Calculated properties

BaPd2Al3 (space group P6/mmm); DFT-LDA; volume: 19.1 Å³/atom
AlAs₂In₃Sb₂ (space group R3m, no. 160), -2.4% biaxial strain in the (0001) plane; DFT (r2SCAN); volume: 29.2 Å³/atom
NiPd3Si8 (space group Pm-3m); hybrid DFT (HSE06); volume: 15.2 Å³/atom
Sn3Se4Te2 (space group P-3m1); r2SCAN+D3(BJ); volume: 28.3 Å³/atom